Simulation summary

With r2SCAN+rVV10, we obtain for FeCrTeO6 [P42nm] a cell volume per atom of 10 A^3/atom.